First-principles data

Within r²SCAN-L, a neutral vacant platinum site (next to 7 Ag and 5 Pt) in Pt$_7$Ag$_5$ in P2/m (24-atom simulation cell, Pt-rich chemical potentials) (remark: doubtful: it includes the strain energy of another functional's geometry) is found to have an E$_f$ of 0.70 eV.
Within LAK, a neutral tin antisite on the iridium site in Sc$_3$Ir$_2$NiSn$_3$ in P31m (27-atom cell, chemical potentials of the pure elements) (remark: doubtful: it includes the strain energy of another functional's geometry) is found to have an E$_f$ of 3.03 eV.
Within LDA, a neutral Sc vacancy (8-fold site) in Sc3Si5 in P1 (32-atom cell, Si-rich) (remark: doubtful: it includes the strain energy of another functional's geometry) is found to have an E$_f$ of 2.16 eV.
Within PBEsol, a neutral vanadium antisite on the gallium site in VRh$_2$Ga in P4/mmm (32-atom cell, chemical potentials of the pure elements) is found to have an E$_f$ of 0.84 eV.
Within r²SCAN+rVV10, a neutral vacant platinum site (next to 5 Ni and 7 Pt) in Pt$_7$Ni$_5$ in P2/m (24-atom simulation cell, Pt-rich chemical potentials) (remark: doubtful: it includes the strain energy of another functional's geometry) is found to have an E$_f$ of 1.55 eV.
A neutral vacant platinum site (next to 10 Pt) in Pt$_8$Ag in I4/mmm (27-atom simulation cell, Pt-rich chemical potentials) was studied in PET-OMat-S (machine-learned potential), where its E$_f$ equals 1.21 eV.
Within OFR2, a neutral vacant zinc site in Mg$_4$LaZn in Pmma (24-atom cell, chemical potentials of the pure elements) (remark: doubtful: it includes the strain energy of another functional's geometry) is found to have an E$_f$ of 0.93 eV.
Within HSE06, a neutral vacant silver site in K$_4$Ag$_2$SbBi in Amm2 (32-atom cell, chemical potentials of the pure elements) (remark: doubtful: it includes the strain energy of another functional's geometry) is found to have an E$_f$ of 1.23 eV.
Within HSE06, a neutral magnesium interstitial in MgCd$_2$Zn$_4$Te$_7$ in R3m (42-atom cell, chemical potentials of the pure elements) is found to have an E$_f$ of 1.35 eV.
Within HSE06, a neutral P vacancy (site 1 of 5) in In2Al6P5As3 in P3m1 (48-atom cell, from the pure elements) (remark: doubtful: it includes the strain energy of another functional's geometry) is found to have an E$_f$ of 4.66 eV.
A neutral vacant oxygen site (site 3 of 6) in Pb$_3$Ti$_2$SnO$_9$ in Pmm2 (30-atom cell, chemical potentials of the pure elements) was studied in r²SCAN, where its E$_f$ equals 5.40 eV.
A neutral hydrogen interstitial in HPbSeBr in C2/m (24-atom cell, chemical potentials of the pure elements) was studied in r²SCAN+rVV10, where its E$_f$ equals 1.10 eV.
A neutral gallium interstitial in Ga$_3$Al$_5$As$_8$ in Cm (64-atom cell, chemical potentials of the pure elements) was studied in PET-OMAD-S (machine-learned potential), where its E$_f$ equals 1.81 eV.
Within HSE06, a neutral Sn vacancy in SnSi9 in I-4 (40-atom cell, Sn-rich) (remark: doubtful: it includes the strain energy of another functional's geometry) is found to have an E$_f$ of 4.38 eV.
A neutral oxygen interstitial defect in Ni$_6$Zn$_2$Ge in P$\bar{6}$2m (27-atom cell, chemical potentials of the pure elements) was studied in PBEsol, where its E$_f$ equals 0.47 eV.
Within HSE06, a neutral niobium antisite on the strontium site (site 2 of 2) in Sr$_3$NbFe$_2$O$_9$ in P$\bar{3}$m1 (45-atom cell, chemical potentials of the pure elements) (remark: doubtful: it includes the strain energy of another functional's geometry) is found to have an E$_f$ of -1.96 eV.
Within BEEF-vdW, a neutral nitrogen interstitial defect in MgRhIn$_2$ in Cmcm (24-atom cell, chemical potentials of the pure elements) (remark: doubtful: it includes the strain energy of another functional's geometry) is found to have an E$_f$ of 1.13 eV.
A neutral O interstitial in Y6In2CO in Fm-3m (30-atom cell, from the pure elements) was studied in SevenNet-0 (machine-learned potential), where its E$_f$ equals -4.54 eV.
Within r²SCAN+SOC, a neutral S-on-Sn antisite (next to 3 S and 3 Te) in TiSn3S4Te4 in Cm (24-atom cell, from the pure elements) (remark: doubtful: it includes the strain energy of another functional's geometry) is found to have an E$_f$ of 1.43 eV.
Within optB88-vdW, a neutral nitrogen interstitial defect in Ti$_{11}$Sb$_5$ in C2 (32-atom simulation cell, Sb-rich chemical potentials) (remark: doubtful: it includes the strain energy of another functional's geometry) is found to have an E$_f$ of -2.28 eV.
A neutral vacant sulfur site (next to 4 Cd) in MgCd$_4$S$_2$Se$_3$ in Cm (30-atom cell, chemical potentials of the pure elements) was studied in PET-OMat-S (machine-learned potential), where its E$_f$ equals 2.66 eV.
A neutral Ge vacancy in SrNiSn2Ge in I4mm (25-atom cell, from the pure elements) was studied in BEEF-vdW (remark: doubtful: it includes the strain energy of another functional's geometry), where its E$_f$ equals 1.08 eV.
A neutral vacant niobium site (site 1 of 5) in Nb$_{14}$VSn in P4/mmm (32-atom cell, chemical potentials of the pure elements) was studied in HSE06 (remark: doubtful: it includes the strain energy of another functional's geometry), where its E$_f$ equals 2.55 eV.
A neutral Pd-on-Pt antisite (site 3 of 5) in Pt12Pd3Ga in P4/mmm (32-atom cell, from the pure elements) was studied in r²SCAN+SOC (remark: doubtful: it includes the strain energy of another functional's geometry), where its E$_f$ equals -0.06 eV.